Q: What does r2SCAN meta-GGA give for La$_5$Th$_3$Ge$_6$ (lanthanum thorium germanide) (P1)?
A: The mass density is 7.64 g/cc, the atomisation energy per atom is 5.21 eV per atom and the DOS at the Fermi level is 0.91 per eV per atom.